| Crystal | Space group | System | Functional | Remark | Result |
|---|---|---|---|---|---|
| HfZrN2 | P-6m2 | substitutional selenium impurity at the nitrogen site (Se_{N}), 5.56% Se | DFT (LDA) | - | density of states N(E) averaged over approximately EF ± 0.4 eV 0.258 states/eV per atom |
| MnPd2Li | Fm-3m | - | WC | - | density of states N(E) averaged over approximately EF ± 0.4 eV 0.331 states/eV per atom; spin polarization near EF -8.62 %; maximum atom-resolved spin moment 3.816 Bohr magnetons |
| Ta3Mn3Sb2 | Pmm2 | neutral Mn vacancy (14-fold site), 32-atom cell | DFT-PBE | - | density of states N(E) averaged over approximately EF ± 0.4 eV 0.785 states/eV per atom; spin polarization near EF 7.64 %; net spin magnetisation per cell 20.26 Bohr magnetons; maximum atom-resolved spin moment 2.447 Bohr magnetons |
| rock-salt LaAs | Fm-3m | Sn substituting for As, 25% Sn | DFT-PBEsol | doubtful | density of states N(E) averaged over approximately EF ± 0.4 eV 0.443 states/eV per atom |
| cubic Laves phase ScIr2 | - | substitutional platinum impurity at the iridium site (Pt_{Ir}), 6.25% Pt | DFT-r2SCAN | - | density of states N(E) averaged over approximately EF ± 0.4 eV 0.712 states/eV per atom |
| fluorite-type LuH2 | Fm-3m | neutral C interstitial, 24-atom cell | DFT-r2SCAN | - | density of states N(E) averaged over approximately EF ± 0.4 eV 0.121 states/eV per atom |
| SrAg2Si2 | I4/mmm | neutral silicon interstitial (Si_{i}), 25-atom cell | DFT-r2SCAN | - | density of states N(E) averaged over approximately EF ± 0.4 eV 0.235 states/eV per atom |
| TiRuIr2O8 | Pmmm | neutral ruthenium on the iridium site (Ru_{Ir}) (site 2 of 2), 24-atom cell | DFT (LDA) | - | density of states N(E) averaged over approximately EF ± 0.4 eV 0.515 states/eV per atom; maximum atom-resolved spin moment 0.001 Bohr magnetons |